Simulation summary

Within G0W0@ωB97X-D3(BJ)//ωB97X-D3(BJ), gaseous WCp2H2 (name: bis(cyclopentadienyl)dihydridotungsten) (remark: not checked against measurements) is found to have a BE of occupied level 1 (levels counted from the highest, degeneracies grouped) of 6.0 eV, a BE of occupied level 2 (levels counted from the highest, degeneracies grouped) of 8.9 eV, a BE of occupied level 3 (levels counted from the highest, degeneracies grouped) of 9.5 eV, a BE of occupied level 4 (levels counted from the highest, degeneracies grouped) of 9.6 eV, a BE of occupied level 5 (levels counted from the highest, degeneracies grouped) of 9.8 eV and a BE of occupied level 6 (levels counted from the highest, degeneracies grouped) of 9.8 eV.
The band of the bend of OH bonded to Si (mixed with the Si-O stretch of OH bonded to Si; the lower in wavenumber of 2 such; one mode per cell) at the reacting site before the step O-H* + O-Hf(C5H5)(NMe2)2* → (O)2Hf(C5H5)(NMe2)* + HNMe2 (earlier: HfCp(NMe2)3 binds at O-H and loses NMe2 as HNMe2) on SiO₂ (amorphous, surface OH: 4.1 nm⁻²) (cell covering 1.5 square nanometres) was studied in GGA-PBEsol (remark: not checked against measurements; one small patch, and a learned potential made the glass; rough, from few k-points), where its IR band intensity per simulation cell (sum over both field directions parallel to the surface) equals 31 km/mol.
PtF₆ + CH₃CH₂OH → Pt(CH₃CH₂O)F₅ + HF (gas-phase protonolysis) was studied in ωB97M-V//ωB97X-D3(BJ), where its Eckart tunneling correction factor for the highest transition state at 100 °C equals 1, its Eckart tunneling correction factor for the highest transition state at 200 °C equals 1, its Eckart tunneling correction factor for the highest transition state at 300 °C equals 1 and its Eckart tunneling correction factor for the highest transition state at 400 °C equals 1.
Within LAK on r2SCAN geometries, the 36 Zn atoms in amorphous In-Zn oxide (In:Zn = 1:1) (defect-free, quenched sample 6) (remark: such values missed their lab check; a learned potential made the glass) is found to have a mean absolute ⁶⁷Zn NQCC (C_Q) over all Zn nuclei of 22.8 MHz, a mean absolute ⁶⁷Zn quadrupolar coupling constant C_Q over the 30 sites coordinated by 4 O atoms of 23.7 MHz and a mean absolute ⁶⁷Zn quadrupolar coupling constant C_Q over the 5 sites coordinated by 5 O atoms of 20.0 MHz.
The reaction Hf(py)2* + 4 F* → Hf vacancy + HfF4(py)2(g) (py = pyridine) at a top Hf atom (originally bonded to 6 F; already out on the surface, 6.3 Å from its lattice site) on fluorinated monoclinic HfO2(-111), with 18.3 F per nm² (in a rebuilt form of the surface, 1.31 nm² cell) was studied in rev-vdW-DF2//r2SCAN+rVV10 (remark: not checked against measurements; crowded by its periodic images; the surface has many rebuilt forms, and lower ones may exist; the surface is metastable, as it has a lower form), where its E_des(etch product) equals 3.14 eV.
Within r2SCAN+rVV10 on rescaled r2SCAN geometries, Arᵢ diffusion in Ti₂N [P4₂/mnm] (remark: not checked against measurements; in at least one functional the barrier is too small to resolve) is found to have a diffusion barrier along [001] without ZPE correction of 0.03 eV and a ZPE-corrected migration barrier in the [001] direction (ZPE from r2SCAN) of 0.03 eV.
Within HSE, a Mg–C defect pair (MgAl–CO) in sapphire (Al₂O₃) (charge -1, spin 1, about C1 symmetry, nucleus: C with 3 Al at 1.90 to 2.07 Å and 1 Mg at 2.20 Å, part of the defect and with the most spin) is found to have a ¹³C Fermi contact term a of 20.7 MHz, a dipolar ¹³C hyperfine coupling constant T (A∥ = a_iso + 2T) of -35.5 MHz, a net spin within the atom's Voronoi cell of 1.476 electrons, a net s-electron spin within the atom's projector augmented-wave sphere of 0.033 electrons and a p-orbital spin population in the atom's PAW sphere of 0.771 electrons.
Within r2SCAN-D4/SMD//B3LYP-D4, aqueous Si–Si bond cleavage in SiH₂(OH)-SiH₃ (a cluster model of silicon) by H2O with the assistance of NH₃ (3 added explicit waters, c(etchant) = 1 mol/L, along the associative path) (remark: this method missed its lab check) is found to have an effective activation Gibbs energy at 25 °C (maximum rise above the lowest preceding minimum, reactants included) of 51.0 kJ mol⁻¹ and a log10 of the per-bond transition state theory rate in s⁻¹ at 25 °C in 1 M etchant of 3.9.
Within GGA-PBEsol, the band of the O-H stretch of hydrogen-bonded OH bonded to two Hf (the higher in wavenumber of 2 such; one mode per cell) at the reacting site after the step O-H* + Si(nPr)Cl3 → O-Si(nPr)Cl2* + HCl on hydroxylated monoclinic HfO₂(1̄11) with terminal and bridging OH densities of 2.3 and 2.3 nm⁻² respectively (cell covering 1.3 square nanometres) (remark: such values missed their lab check in r2SCAN+rVV10; the product may have lower forms) is found to have a vibrational frequency in the harmonic approximation of 3100 cm^-1.
A N–Ga defect pair (NAs–GaAs) in cubic GaAs (charge +1, spin 1/2, about C1 symmetry, nucleus: As with 4 Ga at 2.44 to 2.46 Å, 4.06 Å from the atom with the most spin) was studied in DD-PBE0 on HSE06 geometries (remark: the isotropic part lacks core polarization), where its isotropic part of the ⁷⁵As hyperfine interaction equals 20.2 MHz and its ⁷⁵As dipolar hyperfine coupling A_dip (A∥ = A_iso + 2A_dip) equals 12.8 MHz.
Within harmonic transition-state theory on optB88-vdW//rev-vdW-DF2, AlHCl* → AlCl* + H* on Al/Ru-terminated RuAl(110) (remark: the same calculation in rev-vdW-DF2 missed its lab check on barriers) is found to have a log10(k_1/s⁻¹), forward step, T = 200 °C of 12.1, a log10(k_1/s⁻¹), forward step, T = 300 °C of 12.3 and a log10(k_1/s⁻¹), forward step, T = 400 °C of 12.5.
La/V co-substituted Pca2₁ HfO₂ (La on 3.12% of cation sites, V on 3.12% of cation sites) (zero external stress, random alloy modelled by one Hf₃₀LaVO₆₄ SQS) was studied in HSE06 on r2SCAN+rVV10 geometries (remark: not checked against measurements), where its calculated band gap (counting any defect levels) equals 3.03 eV.
A free-standing 0.75 nm diameter [10-10] nanowire of Pt2Al3 [P-3m1] (20 atoms per repeat, as Al12Pt8) was studied in PBEsol + non-self-consistent spin-orbit coupling on rescaled r2SCAN geometries (remark: partly reconstructed from the ideal cut; a lower structure may have been missed), where its Fermi-level density of states D(E_F) after broadening (E_F lying in the energy gap) equals 0.383 states/(eV atom).
Within r2SCAN+rVV10, the reaction Si-F + H2S → Si-SH + HF of one molecule with one Si-F bond in fluorosilicate glass (SiOF) with 7% F (modelled as Si36F8O68) (at one 1.58 Å bond picked for a low transition state and for a low product, with the attacked Si bonded to 1 F and 3 O, and the leaving F to 1 Si, at the transition state) (remark: the glass is a bond-switching model) is found to have a net Bader charge of the silicon atom under attack of 3.17 e, a QTAIM charge of the leaving F atom of -0.79 e, a Bader charge of the sulfur from the molecule of -0.41 e and a Bader charge of the transferred hydrogen of 0.43 e.
Within HISS, an H atom in an interstitial position near the boundary between orthorhombic HfO₂(100) and amorphous SiO₂ (4.0 Å into the orthorhombic HfO2 from interface 2, bonded to 1 O at charge +1, bonded to 3 Hf at charge -2, Fermi level at the VBM of orthorhombic HfO2, against H2 molecules) (remark: one site in one model; the H stays a proton, with its electrons on the stack's own atoms; not checked against measurements) is found to have a defect formation energy in charge state 0 of 2.60 eV.
An O atom (in C4H12O4Ti; bonded to C and Ti; one of 2 alike) of reacted Ti(OMe)4 (turned into C4H13O5Ti (with OH from the slab, on Si)) on Si(100)-(2×1), with one OH and one H on each dimer, and every OH on the same side of the row (coverage 0.85 per nm²) was studied in HSE06 ΔSCF on r2SCAN+rVV10 geometries (remark: not checked against measurements; the surface is metastable, as it has a lower form; other products may be lower), where its core-level O 1s binding-energy shift (relative to O bonded to C and Ti in gaseous Ti(OMe)4) equals -0.68 eV.
Within harmonic transition-state theory on rev-vdW-DF2, the reaction CHCHCC* → C2H2* + C2* on Si/Ti-terminated C54-TiSi2(131) (axes a < b < c) (remark: this method missed its lab check on barriers) is found to have a log10(k_1/s⁻¹), forward step, T = 200 °C of -4.4, a log10(k_1/s⁻¹), forward step, T = 300 °C of -1.2, a log10(k_1/s⁻¹), forward step, T = 400 °C of 1.0 and a log10(k_rev/s⁻¹) at 300 °C, per site at unit coverages of -1.0.
A vanadium dopant on a Si site in zinc blende SiGe (ordered alloy, charge -1, total spin 1, pseudo-Td) was studied in r2SCAN on HSE06 geometries, where its total spin-up minus spin-down population of the Ge atoms equals -0.19 electrons, its total spin-up minus spin-down population of the Si atoms equals -0.01 electrons and its total spin-up minus spin-down population of the V atoms equals 2.19 electrons.
Within ωB97X-D3(BJ), the prereaction complex for gas-phase formation of WO(NH₂)₄ and HF from WO(NH₂)₃F and NH₃ by protonolysis (S = 0) is found to have a ΔS(298 K, 1 bar) relative to separated reactants of -134.2 J/(mol K) and a Hirshfeld group charge Q of the atoms originating from the first reactant of -0.23 e.
An In atom (bonded to 5 O; 3.71 Å from the defect) at an O vacancy (charge +2; the missing O was bonded to 1 In and 2 Ga; nearest metals Ga at 2.1 Å, Ga at 2.2 Å, In at 2.3 Å, Ga at 3.2 Å and In at 3.5 Å) in In-Ga-O in the amorphous phase (In:Ga at. ratio 2:1) was studied in r²SCAN (remark: such values missed their lab check, which had only other elements; a learned potential made the glass), where its ¹¹⁵In NQCC (C_Q) equals -181 MHz and its asymmetry η_Q of the quadrupole coupling tensor equals 0.77.
The recoil ejection of Ga from the surface of clean In₀.₅Ga₀.₅As(110) surface (Ga atom 0.84 Å below the topmost atom, with 3 Ga-As bonds to the surface, recoil along the outward surface normal, 1.46 nm² cell, 0 K) was studied in r²SCAN, where its mean length of its Ga-As bonds to the surface before the kick equals 2.43 Å, its q(Ga) of the kicked atom (Bader partitioning, before recoil) equals 0.64 e and its pre-recoil average Bader net charge of the arsenic atoms bonded to it equals -0.67 e.
Within r2SCAN+rVV10, the band of the symmetric Si-C stretch of CH3 bonded to Ru and Si (one mode per cell) at the reacting site before the step SiMe3* → SiMe2* + Me* (earlier: SiMe3(NMe2) dissociates at its bond to NMe2) on bare Ru(0001) (1.0 nm² cell) (remark: such values missed their lab check in r2SCAN+rVV10) is found to have a vibrational frequency in the harmonic approximation of 570 cm^-1.
Within DD-RSH-CAM, Au at an interstitial site (Auᵢ) in B-Nb₂O₅ [C2/c] (remark: a lower state may be missing; spin-orbit coupling matters here, and is left out; less sure for a partly filled d or f shell; this method missed its lab check) is found to have a (+3/+1) defect level above the top of the valence band of 2.28 eV and a (+3/+1) defect level below the bottom of the conduction band of 2.54 eV.
Within GGA-PBEsol, LiF [Fm3̄m] (under (111)[112̄] shear, all other stress components relaxed) (remark: past the first instability in r2SCAN) is found to have a Cauchy shear stress at 42% shear strain of 10.8 GPa, a Cauchy shear stress at 45.5% shear strain of 10.6 GPa and a Cauchy shear stress at 49% shear strain of 10.4 GPa.
Within DD-r2SCAN, a Sn–Mg defect pair (SnC–MgC) in diamond (C) (energetically preferred configuration in each charge state) is found to have an Ω_rel at q = 0 of 22.4 Å3, a dE_f/dε for biaxial strain in the (001) plane, tension positive, q = 0 of -1172 meV/%, a dE_f/dε for uniaxial stress ∥ [110] (ε > 0 in tension, q = 0, min. over orientations) of -747 meV/% and a rate of change of the formation energy with uniaxial-stress tensile strain along [110], q = 0, highest value over orientations of -413 meV/%.
Within ωB97M-V/SMD//B3LYP-D4, the third transition state in the aqueous cleavage of the Ge-O bond of Ge(GeH3)(OH)2-OGeH3 (a cluster model of germanium's native oxide) by HF (3 further explicit waters, etchant at 1 mol/L, associative path; at this point: H transfer) is found to have a WBI(Ge–O_leaving) of 0.60, an IAO-derived charge of the germanium center of 1.36 e and a leaving O atom charge (IAO) of -0.81 e.
Within r2SCAN+rVV10//rev-vdW-DF2, CH₃Cl* → CH₃* + Cl* on Hf/N-terminated HfN(100) (remark: the same calculation in rev-vdW-DF2 missed its lab check) is found to have an E_TS − E_IS, with the adsorbed reactant as initial state of 0.03 eV and an E_TS relative to the gas-phase reactant of -0.66 eV.
Within HSE, V_Si near the interface in SiO₂/4H-SiC model 4, with SiO₂ on both polar faces (1.3 Å into the 4H-SiC from interface 2, the C face, (000-1), of 4H-SiC against SiO2, at a site bonded to 4 C, Fermi level at the VBM of 4H-SiC, against Si) (remark: one site in one model; the defect moves or rebonds away from this site; not checked against measurements) is found to have a defect formation energy in charge state -1 of 6.41 eV and a defect formation energy in charge state -2 of 9.92 eV.
Within r2SCAN+rVV10, a shorted capacitor of monoclinic (P21/c) ZrO₂ (001) between O-ended IrO₂(100) electrodes (8 cation planes thick, clamped to the polar phase's lattice, twofold axis a along the polar phase's long axis, rutile IrO2 strained to fit the film, single domain) (remark: not checked against measurements) is found to have an electrode ε_2 (lower principal value, matched to film, tensile +) of -4.2 % and a principal strain ε_max of the electrode constrained to the film lattice (negative if compressive) of -2.5 %.
Within DD-r2SCAN, a N–Ga defect pair (NO–GaZr) in monoclinic ZrO₂ [P2₁/c] (energetically preferred configuration in each charge state) (remark: the supercell may bias an open shell's anisotropy; not checked against measurements) is found to have a minimum principal component of the elastic dipole tensor, charge state +3, Fermi level at the valence band maximum (positive for expansion) of 0.5 eV, an intermediate principal value of the elastic dipole tensor (positive = expansive) for charge state +3, Fermi level at the VBM of 8.1 eV and a maximum principal elastic dipole, charge +3, E_F − E_VBM = 0 (positive for expansion) of 11.3 eV.
gaseous Se(NCO)2 (name: bis(isocyanato)selenium) was studied in G0W0@ωB97X-D3(BJ)//ωB97X-D3(BJ), where its BE of occupied level 1 (levels counted from the highest, degeneracies grouped) equals 9.3 eV, its BE of occupied level 2 (levels counted from the highest, degeneracies grouped) equals 11.5 eV, its BE of occupied level 3 (levels counted from the highest, degeneracies grouped) equals 11.7 eV, its BE of occupied level 4 (levels counted from the highest, degeneracies grouped) equals 12.8 eV, its BE of occupied level 5 (levels counted from the highest, degeneracies grouped) equals 13.2 eV and its BE of occupied level 6 (levels counted from the highest, degeneracies grouped) equals 15.2 eV.
Within DD-RSH-CAM, a Hf dopant on an In site (HfIn) in InAl₃As₄ [P4̄3m] (alloy with an ordered atomic arrangement) (remark: spin-orbit coupling matters here, and is left out; less sure for a partly filled d or f shell; this method missed its lab check) is found to have a (+1/0) defect level above the top of the valence band of 1.73 eV and a (+1/0) defect level below the bottom of the conduction band of 0.53 eV.